Simulation summary

GW (G0W0@r²SCAN) predicts that Sn3Br2I4 in P-3m1, no. 164 has a theoretical lowest direct bandgap of 2.753 eV. optB88-vdW predicts that γ′-AlPt3 ((111)-plane biaxial strain: +1%) has an average volume per atom of 15.3 Å^3/atom. r²SCAN gives Zr2Ti2O in P4/mmm, no. 123 ((110)-plane biaxial strain: -0.8%) a reflectance (589 nm) of 58.95 %, a refractive index n (λ = 589 nm) of 3.304, a k (589 nm) of 3.698, a refractive index n (λ = 193 nm) of 1.027 and a k (193 nm) of 1.871. GGA-PBEsol gives GaAl4BP6 in Cm (+2% uniaxial strain along [010]) a theoretical band gap E_g of 0.93 eV. PBEsol+SOC gives MoKCsBr6 in F-43m, no. 216 a net magnetization of 0.22 μ_B/atom. r²SCAN gives Ga2InBSb4 in R3m, no. 160 a Debye temperature from elastic constants of 259.2 K. HLE17 gives Hg2PbSeTe2 in I4/mmm, no. 139 a near-Fermi-level density of states (DOS, window half-width ≈ 0.2 eV) of 0.432 states/eV per atom. GGA-PBEsol predicts that AgOsTaO6 in P312, no. 149 has a theoretical band gap E_g of 0.00 eV. MN12-SX predicts that C2N2S2 in P212121 (on the lattice of C2N2Se2) has a theoretical band gap E_g of 4.05 eV. GAM predicts that MgGeIn2Sb2O8 in Cm, no. 8 (remark: doubtful: it includes the strain energy of another functional's geometry) has a heat of formation of -1.29 eV per atom. GGA-PBEsol predicts that AlGa4Co5 in P4/mmm, no. 123 has an elastic tensor component C44 of 129.3 GPa, a Poisson's ratio ν_H in the Hill approximation of 0.314, a longitudinal sound speed in the polycrystalline material of 5.991 km/s, a polycrystalline shear wave velocity of 3.121 km/s and a Debye temperature from elastic constants of 461.9 K. HSEsol predicts that NiNa2O2 in Immm, no. 71 ((100)-plane biaxial strain: -1.5%) has a theoretical band gap E_g of 3.39 eV. HSEsol gives C7Br5N in Pc, no. 7 a theoretical band gap E_g of 3.83 eV. r²SCAN predicts that Co10MoNb in R-3, no. 148 (remark: doubtful: it includes the strain energy of another functional's geometry) has a heat of formation of 0.13 eV per atom. GW (G0W0@HSE06) gives B6P5As in Cm, no. 8 a theoretical lowest direct bandgap of 2.235 eV. r²SCAN predicts that TlSe-type GaInTe2 in I4/mcm, no. 140 (remark: doubtful: the gap is so narrow that the bands may be crossed or inverted) has a theoretical band gap E_g of 0.06 eV.